Computed values

rock-salt ZnS [Fm-3m], -2.4% biaxial strain in the (001) plane, other dimensions held by r²SCAN+D3(BJ) → average DOS within approximately ±0.2 eV of the Fermi level 0.083 states/eV per atom, strain energy per atom 15.73 meV atom⁻¹, direction-averaged in-plane stress σip (positive for tension) -6.566 GPa
YCoF6 [R-3] by r²SCAN → theoretical density 3.794 g/cc, average nearest-neighbor distance 1.942 Å, unit-cell parameter a 5.268 Å, unit-cell parameter c 14.30 Å, avg. NN distance at the Y site (6 neighbors) 2.180 Å
NbAuMg [P63/mmc] by PET-MAD-S 1.6 (machine-learned potential) → bulk modulus B 114 GPa
Ca3MgO [Pm-3m] by r²SCAN → average volume per atom 24.4 A^3/atom
IrSn [R-3m] by MACE-MPA-0 (machine-learned potential) → bulk modulus B 166 GPa
Co5Ge [P-3m1] by GGA-PBEsol → heat of formation -0.02 eV/atom
C4H16Cl4FeN2 [P21/c], at 1.5 GPa by LDA → calculated electronic band gap 0.00 eV
Ge3Ga2Te6 [R-3m] by optB88-vdW → average DOS within approximately ±0.4 eV of the Fermi level 0.375 states/eV per atom